Calculated properties

crystal & space group & system & theory & remark & result \\
\hline
Ti2Mo2C3 & C2/m & (201) surface plane & r2SCAN & - & work function 3.89 eV \\
Nb2Ni3Ga & P63/mmc & - & r2SCAN & - & largest atomic moment 0.55 μB; magnetisation 0.38 T; size of the spin polarisation at Fermi level 42 %; lead of parallel spins over the best other order 14 meV per magnetic atom \\
Bi3O3S & R-3 & - & r2SCAN & - & formation energy -0.93 eV/atom \\
Ni3C & R-3c & (11-23) surface, no spin & PBEsol & - & surface energy 2.20 J/m2 \\
Sc6S5 & C2/m & - & r2SCAN & - & formation energy -1.93 eV/atom \\
Hg2ZnSe3 & Cc & - & r2SCAN+rVV10 & - & magnetic moment 0.00 μB/atom \\
HfZr3O & C2/m & - & anisotropic Eliashberg theory in r2SCAN & - & superconducting temperature by anisotropic Eliashberg theory in r2SCAN 0.1 K \\
Rb2VF5 & P4/mmm & - & r2SCAN & - & largest atomic moment 1.51 μB; magnetisation 0.00 T; lead of parallel spins over the best other order -17 meV per magnetic atom \\
Y4P3 & R-3m & (01-18) surface & r2SCAN & - & surface energy 0.84 J/m2 \\
Li2CuSb & F-43m & - & DD-r2SCANH with spin-orbit coupling & - & theoretical band gap 0.85 eV \\
Hf2Pd3Hg & P4mm & (112) surface plane & r2SCAN & - & surface energy 1.76 J/m2 \\
Zr3Ti2Ge3 & P63/mcm & - & r2SCAN+rVV10, for the best-conducting or the mean polarisation & above a zero of ε1 at 1.01 eV that is too damped to count & energy of the lowest plasmon for the best-conducting or the mean polarisation 17.82 eV \\